First-principles data

- Fe$_{2}$Y$_{3}$Zn (P4/mmm): r2SCAN mean atomic volume 21.8 Å³/atom
- Cl$_{4}$Rb$_{2}$Zn (I4/mmm): LDA+U relative permittivity ε$_{r}$ (electronic contribution, averaged over directions) 2.947, orientationally averaged refractive index in the long-wavelength limit 1.717, signed birefringence (n$_{ε}$ − n$_{ω}$) -0.041
- B$_{6}$NP$_{5}$ (Pmm2): GFN1-xTB (tight binding) Voigt–Reuss–Hill shear modulus 108.8 GPa, Young's modulus E in the Hill approximation 272.3 GPa, ν$_{VRH}$ 0.252, Vickers hardness predicted by an empirical model 16.43 GPa, aggregate compressional wave velocity V$_{P}$ 10.50 km/s, transverse sound velocity v$_{t}$ of the polycrystalline aggregate 6.049 km/s
- At$_{2}$Cd (P4$_{2}$/nmc): LDA softest optical mode frequency at q = 0 (negative if unstable) 20.80 cm⁻¹
- AlIn$_{5}$N$_{3}$P$_{3}$ (P3m1), +3.6% [0001]/[1$\bar{1}$00] shear strain: r2SCAN (remark: without LO-TO splitting) highest optical phonon frequency at Γ 698 cm⁻¹
- YMg2SbO6 (R3): HSE06 theoretical E$_{g}$ (direct) 5.511 eV
- MnNb$_{8}$ (I4/mmm): r2SCAN ρ$_{calc}$ 8.583 g cm⁻³, mean NN distance 2.757 Å, cell length a 9.765 Å, unit-cell parameter c 3.239 Å, average distance from the Mn site to its 8 nearest neighbors 2.722 Å
- CoMn (Pm$\bar{3}$m): HSE06 net magnetization 2.88 Bohr magnetons per atom
- ordered Ga$_{0.6}$Al$_{0.4}$P$_{0.8}$As$_{0.2}$ (R3m): PBEsol softest optical mode frequency at q = 0 (negative if unstable) 54.76 cm⁻¹, lattice thermal conductivity at 300 K, averaged over x, y and z 40.57 W/(m·K), lattice thermal conductivity perpendicular to the c axis at 300 K 47.07 W/(m·K), c-axis phonon thermal conductivity κ$_{ph}$ at T = 300 K 27.56 W/(m·K), orientation-averaged phonon thermal conductivity at 300 K for isotopically pure material 41.65 W/(m·K)
- ClScSe (Pmmn): LC-ωPBE theoretical energy band gap 7.02 eV
- PdSnTe$_{4}$ (C2/m): r2SCAN+D3(BJ) (remark: without LO-TO splitting) highest optical phonon frequency at Γ 189 cm⁻¹
- ordered Hg$_{0.25}$Zn$_{0.75}$S$_{0.25}$Te$_{0.75}$ (P3m1): Stillinger-Weber (force field) mean atomic volume 27.1 Å³/atom